Calculated properties

Within Tersoff (force field), Si3Ge5 (P-43m) (+1% biaxial strain in the (001) plane, other dimensions held) is found to have an energy relative to the unstrained cell of 2.591 meV/atom and a mean in-plane stress, positive in tension of 1.878 GPa.